Computed values

crystal  system  method  remark  result
reaction Ru(CH2CHCHCH2)(PhEt)* → Ru(cyclo[C(CHCH3)CHCHCHCHCH])(CH2CHCHCH2)* + H* on Ru(0001) precovered with 3.8 NH per nm²  1.59 nm² cell, PhEt: ethylbenzene  r2SCAN+rVV10//rev-vdW-DF2  the same calculation in rev-vdW-DF2 missed its lab check on clean surfaces' barriers  E_a from the adsorbed reactant 0.03 eV; E_TS relative to the gas-phase reactant -2.48 eV; E_TS(covered) − E_TS(clean), both relative to the gas phase 0.97 eV
amorphous InGaZnO4  O atom (bonded to 2 Ga and 1 Zn; 2.94 Å from the defect) at an O vacancy holding one H (charge +1; as H on metal; the missing O was bonded to 1 In and 3 Ga; nearest metals Ga at 2.0 Å, Ga at 2.3 Å, Ga at 2.4 Å, In at 2.5 Å and Ga at 3.7 Å)  LAK on r2SCAN geometries  such values missed their lab check; a learned potential made the glass  ¹⁷O QCC (C_Q) 4.92 MHz